Simulation summary

a 2-atom tin cluster adsorbed on the α-cristobalite SiO2(101) surface bearing 2.4 trimethylsiloxy and 2.4 OH groups per nm² (unreacted with the surface) was studied in HSE06+D3(BJ)//r2SCAN+rVV10 (remark: the same calculation in r2SCAN+rVV10 missed its lab check; may include a change of the surface itself; an atom lies within the surface), where its energy change on going from the flat-lying to the heaped or upright form equals -0.30 eV.
a 4-atom In cluster on the hydroxylated m-HfO2 (-111) surface, with terminal and bridging OH coverages of 2.3 and 2.3 nm⁻² (unreacted with the surface) was studied in rev-vdW-DF2 (remark: the same calculation in r2SCAN+rVV10 missed its lab check), where its energy change on going from the flat-lying to the heaped or upright form equals 0.02 eV.